DFT results

| compound | symmetry | system | theory | remark | isotropic HFCC of ²⁹Si [MHz] | anisotropic ²⁹Si hyperfine constant b (A∥ = a + 2b) [MHz] |
|---|---|---|---|---|---|---|
| diamond cubic Si | Fd-3m | Mo on Si's site, charge 0, spin 1, about Td symmetry, nucleus: Si with 3 Si at 2.35 Å and 1 Mo at 2.45 Å, 2.45 Å from the atom with the most spin, mean of 4 alike | HSE06 | the isotropic part lacks core polarization | 37.1 | 2.09 |